Q: What does ωB97M-V with measured sublimation enthalpies and rev-vdW-DF2's formation energy of the solid give for the reaction 1/2 [ScI3]2(g) + 4 SiCl4(g) + 7/2 H2(g) → ScSi(s) + 3 SiCl3I(g) + 7 HCl(g) (remark: this method missed its lab check)?
A: The ΔH_rxn(298 K) is 6.58 eV.

Task: estimate the DFT-r2SCAN result for an In atom (bonded to 6 O; 2.83 Å from the defect) at interstitial H (charge -1; as a hydroxyl; nearest metals Zn at 2.6 Å, In at 2.7 Å, Ga at 2.8 Å, Zn at 2.8 Å and In at 2.8 Å) in In-Ga-Zn oxide (amorphous, 5:1:6 metal atomic ratio) (remark: such values missed their lab check, which had only other elements; a learned potential made the glass; it may ionize in a larger cell; metals trap two of the electrons, and in HSE06 such forms are almost never as stable as charge +1).
Answer: quadrupole coupling constant C_Q of ¹¹⁵In 204 MHz and electric-field-gradient (EFG) asymmetry η 0.86